Crystal  System  Method  Remark  O K-edge absorption cross section at the 1st of 3 peaks [Mb]  Absolute height of the 2nd of 3 peaks in the oxygen K-edge absorption spectrum [Mb]  Peak absorption cross section σ_peak at the oxygen K edge (3rd peak out of 3) [Mb]
amorphous InGaZnO4 of low density (5.53 g/cm³)  O atom (neighbours Ga at 1.83 Å (which has 4 O), Ga at 1.83 Å (4 O), In at 2.08 Å (5 O)), defect-free, quenched sample 4, 1 eV broadening, energy scale calibrated to ZnO's measured peak  LAK with a full core hole on r2SCAN geometries  not checked against measurements; a learned potential made the glass  1.07  1.10  0.33